DFT results

formula, space group, functional, resistivity–mean free path product along the worst axis [×10⁻¹⁶ Ω m²]
orthorhombic Al₂Au₅La, "Immm, No. 71", r2SCAN, 18.6